Simulation summary

compound  space group  system  theory  remark  result
Ti2PdSi3  C222  on the lattice of Ti2GeSi3  PBE  -  D(E) averaged from about 0.4 eV below to about 0.4 eV above E$_{F}$ 0.745 states/eV per atom
ordered CuS$_{0.5}$Se$_{0.5}$  P3m1  -2.25% biaxial strain in the (0001) plane  BLYP  -  D(E) averaged from about 0.4 eV below to about 0.4 eV above E$_{F}$ 0.380 states/eV per atom; strain energy E$_{s}$ 8.085 meV per atom; mean biaxial stress (tension positive) -2.883 GPa
ordered Ta$_{0.5}$Nb$_{0.5}$O$_{2}$  P2$_{1}$/c  -  PBEsol  -  D(E) averaged from about 0.4 eV below to about 0.4 eV above E$_{F}$ 0.437 states/eV per atom
MgCuO2  Amm2  -  PBEsol+U  -  D(E) averaged from about 0.4 eV below to about 0.4 eV above E$_{F}$ 0.276 states/eV per atom
TaZrN$_{2}$  P-6  -  PBE  -  D(E) averaged from about 0.4 eV below to about 0.4 eV above E$_{F}$ 0.367 states/eV per atom
Ta$_{4}$Nb$_{3}$C$_{7}$  R3m  +2% biaxial strain in the (0001) plane  PBEsol  -  D(E) averaged from about 0.4 eV below to about 0.4 eV above E$_{F}$ 0.337 states/eV per atom; strain energy E$_{s}$ 16.59 meV per atom; mean biaxial stress (tension positive) 11.78 GPa
ZrTa$_{6}$C$_{7}$  R-3m  -  LDA  -  D(E) averaged from about 0.4 eV below to about 0.4 eV above E$_{F}$ 0.298 states/eV per atom
Co$_{3}$Ni$_{4}$Ge$_{4}$  P3m1  +1% biaxial strain in the (11-20) plane  PBEsol  -  D(E) averaged from about 0.4 eV below to about 0.4 eV above E$_{F}$ 0.849 states/eV per atom; strain energy E$_{s}$ 1.912 meV per atom; mean biaxial stress (tension positive) 2.545 GPa
Ta$_{3}$VS$_{10}$  P4mm  at 2 GPa  vdW-DF-cx  -  D(E) averaged from about 0.4 eV below to about 0.4 eV above E$_{F}$ 0.497 states/eV per atom; spin polarization near E$_{F}$ 9.03 %
TiV2NbO8  Cmmm  -  RPBE  -  D(E) averaged from about 0.4 eV below to about 0.4 eV above E$_{F}$ 0.445 states/eV per atom; spin polarization near E$_{F}$ 93.42 %; largest on-site spin moment 1.101 Bohr magnetons
Ru2P  Pnma  +1% biaxial strain in the (001) plane, other dimensions held  PBE  -  D(E) averaged from about 0.4 eV below to about 0.4 eV above E$_{F}$ 0.915 states/eV per atom
Mn$_{3}$FeNi$_{12}$  P4/mmm  +4.5% biaxial strain in the (001) plane  LDA  -  D(E) averaged from about 0.4 eV below to about 0.4 eV above E$_{F}$ 1.085 states/eV per atom; spin polarization near E$_{F}$ 6.00 %; largest on-site spin moment 2.905 Bohr magnetons; strain energy E$_{s}$ 29.92 meV per atom; mean biaxial stress (tension positive) 9.284 GPa
Ni (nickel)  I4/mmm  -  WC  doubtful  D(E) averaged from about 0.4 eV below to about 0.4 eV above E$_{F}$ 2.128 states/eV per atom
Pt$_{5}$Ni$_{3}$Ge$_{2}$Si$_{6}$  Pm  +2.25% uniaxial strain along [100]  PBE  -  D(E) averaged from about 0.4 eV below to about 0.4 eV above E$_{F}$ 0.311 states/eV per atom; strain energy E$_{s}$ 4.270 meV per atom; σ$_{uniaxial}$ (tensile > 0) 3.979 GPa
TiNbC$_{2}$  Imma  -  PBE  -  D(E) averaged from about 0.4 eV below to about 0.4 eV above E$_{F}$ 0.324 states/eV per atom
TiMo$_{2}$Ni$_{9}$  R3m  +1% uniaxial strain along [0001], other dimensions held  PBEsol  -  D(E) averaged from about 0.4 eV below to about 0.4 eV above E$_{F}$ 0.859 states/eV per atom; strain energy E$_{s}$ 1.302 meV per atom; σ$_{uniaxial}$ (tensile > 0) 3.902 GPa
NbW$_{2}$MoS$_{8}$  Pmm2  -  GFN1-xTB (tight binding)  -  D(E) averaged from about 0.4 eV below to about 0.4 eV above E$_{F}$ 0.294 states/eV per atom
CoCu$_{2}$Pd$_{3}$In$_{6}$  P2/m  on the lattice of CoCu2Au3In6  PBE  -  D(E) averaged from about 0.4 eV below to about 0.4 eV above E$_{F}$ 0.502 states/eV per atom; spin polarization near E$_{F}$ -12.63 %; largest on-site spin moment 0.720 Bohr magnetons
LaCu$_{4}$Al$_{8}$  I4/mmm  -  RPBE  -  D(E) averaged from about 0.4 eV below to about 0.4 eV above E$_{F}$ 0.285 states/eV per atom
Ti$_{3}$MoS$_{8}$  P-6m2  on the lattice of W3MoS8  LDA  -  D(E) averaged from about 0.4 eV below to about 0.4 eV above E$_{F}$ 0.303 states/eV per atom
ReCoP  Pnma  +1.12% shear strain between [010] and [100]  PBEsol  -  D(E) averaged from about 0.4 eV below to about 0.4 eV above E$_{F}$ 0.813 states/eV per atom
NbV3O8  C2/m  -  SCAN  doubtful: the average over energy may be far from the value at the Fermi level itself, and can even change the other way  D(E) averaged from about 0.4 eV below to about 0.4 eV above E$_{F}$ 0.365 states/eV per atom; spin polarization near E$_{F}$ 99.69 %
LaThRu6B4  P6/mmm  -2% biaxial strain in the (10-10) plane  r2SCAN  -  D(E) averaged from about 0.4 eV below to about 0.4 eV above E$_{F}$ 0.648 states/eV per atom; strain energy E$_{s}$ 13.75 meV per atom; mean biaxial stress (tension positive) -8.476 GPa
HfZr$_{2}$N$_{3}$  Cm  +2.4% uniaxial strain along [001]  optB86b-vdW  -  D(E) averaged from about 0.4 eV below to about 0.4 eV above E$_{F}$ 0.268 states/eV per atom
Mo2VReS8  Pmm2  +3% biaxial strain in the (010) plane  r2SCAN  -  D(E) averaged from about 0.4 eV below to about 0.4 eV above E$_{F}$ 0.358 states/eV per atom
W$_{2}$MoS$_{9}$  Cmmm  at 2 GPa  PBEsol  -  D(E) averaged from about 0.4 eV below to about 0.4 eV above E$_{F}$ 0.594 states/eV per atom
ordered PdSe$_{0.75}$S$_{1.25}$  R3  +1.6% biaxial strain in the (0001) plane, other dimensions held  PW91  -  D(E) averaged from about 0.4 eV below to about 0.4 eV above E$_{F}$ 0.588 states/eV per atom
TaMo$_{3}$S$_{8}$  Imm2  -0.5% uniaxial strain along [010]  GFN1-xTB (tight binding)  -  D(E) averaged from about 0.4 eV below to about 0.4 eV above E$_{F}$ 0.320 states/eV per atom
H$_{2}$MnFeO$_{4}$  Pmc2$_{1}$  at 2 GPa  PBEsol  -  D(E) averaged from about 0.4 eV below to about 0.4 eV above E$_{F}$ 0.411 states/eV per atom; spin polarization near E$_{F}$ -39.99 %; largest on-site spin moment 3.444 Bohr magnetons
Ta$_{3}$CN$_{2}$  C2/m  -  PBEsol  -  D(E) averaged from about 0.4 eV below to about 0.4 eV above E$_{F}$ 0.370 states/eV per atom
WMoTe4  P21/m  -  RPBE  -  D(E) averaged from about 0.4 eV below to about 0.4 eV above E$_{F}$ 0.301 states/eV per atom
GaB$_{2}$N$_{3}$  P-6m2  -  rev-vdW-DF2  -  D(E) averaged from about 0.4 eV below to about 0.4 eV above E$_{F}$ 0.278 states/eV per atom